| Crystal | Case | Method | Remark | Ru 3d5/2 core-level binding energy (CLBE, Fermi-level reference, aligned to one measured peak) [eV] | Ru 3d5/2 BE shift from the substrate signal [eV] | Initial-state component of the Ru 3d5/2 binding energy shift with respect to the substrate line [eV] | Core-hole screening contribution to the Ru 3d5/2 BE shift relative to the substrate signal [eV] |
|---|---|---|---|---|---|---|---|
| O-precovered Ru(0001) (0.25 ML, hcp sites, 2×2) | surface Ru atom (bonded to 9 Ru, and to O of the adsorbate; 1.2 Å below the adsorbate-free surface's top heavy atom) beside intact adsorbed (3-aminopropyl)triethoxysilane, coverage 0.57 per nm² | r²SCAN ΔSCF on r²SCAN+rVV10 geometries | its lab check passed, but had no case like this | 279.59 | -0.41 | -0.34 | -0.07 |